Simulation summary

Calculations on the reaction Ru(EtCp)(dmpd)(g) + 14 HCOOH(g) → Ru(s) + 28 CO(g) + 24 H2(g) (dmpd: 2,4-dimethylpentadienyl) with CCSD(T) with measured sublimation enthalpies yield a ΔHr at 298 K of 20.87 eV.

With PBE0-D3(BJ)//ωB97X-D3(BJ), we obtain for the gas-phase dissociative electron attachment e⁻ + i-C4H10 → iBu⁻ + H (parent molecule: isobutane) (remark: not checked against measurements) a minimum energy thermochemically required for the reaction at 0 K of 4.23 eV.

Calculations on Pt7Cu (space group Fm-3m) (averaged over orientations, single crystal with fully diffuse surfaces) with RPBE + a Boltzmann size-effect model (remark: not checked against measurements; its bulk resistivity comes from a calculation that missed its lab check) yield a thin-film resistivity at 295 K and 5 nm thickness of 15.8 μΩ cm, a thin-film resistivity at 295 K and 10 nm thickness of 13.0 μΩ cm, a thin-film resistivity at 295 K and 20 nm thickness of 11.6 μΩ cm and a thin-film resistivity at 295 K and 50 nm thickness of 10.7 μΩ cm.

With LDA on r²SCAN+rVV10 geometries, we obtain for a free-standing (110) slab of polar orthorhombic (Pca21) HfO2 with 8 cation layers (c as the polar axis, uptake of 3 NH3 per surface in a 36 Å² cell) (remark: not checked against measurements) a surface energy per unit area (mean of both faces, relative to the crystal and free NH3 at 0 K) of 0.0 J/m2, a ΔE vs. bulk m-phase (P21/c) and free NH3 at 0 K of 40.3 meV per cation, a bulk energy of the parent phase with respect to monoclinic P21/c bulk of 48.6 meV per cation and a binding energy per adsorbed NH3 relative to the pristine film (negative for favorable binding) of -1.444 eV.